Calculated properties

Crystal, System, Theory, Remark, Result
gaseous PtCl, name: platinum monochloride, ωB97M-V//ωB97X-D3(BJ), -, Pt 5d contribution to the hole orbital after ionisation without geometry relaxation 52 %; Cl 3p contribution to the hole orbital after ionisation without geometry relaxation 47 %; r_rms of the orbital vacated on vertical ionisation 1.6 Å
aqueous cleavage of the Si-O bond of Si(OCH3)2(CH=CH2)-OCH3 by acid hydrolysis with H3O⁺, "associative attack at 1 molar etchant, with 3 more water molecules included explicitly", LC-ωPBE-D3(BJ)/SMD//B3LYP-D4, "this method missed its lab check; probably too high, as the hydronium must stay beside the bond", "reactant-complex free energy at 25 °C, referenced to the free reactants 22.7 kJ mol⁻¹; free energy of TS1 (Si–O formation with H transfer) relative to the isolated reactants at 25 °C 81.4 kJ mol⁻¹; G_rel of the intermediate (adduct, 25 °C, separated reactants as reference) 67.7 kJ mol⁻¹; relative Gibbs energy of TS2 (Si-O cleavage and H transfer, 25 °C, separated reactants = 0) 69.6 kJ mol⁻¹; ΔG of the product complex vs. separated reactants (25 °C) 20.0 kJ mol⁻¹"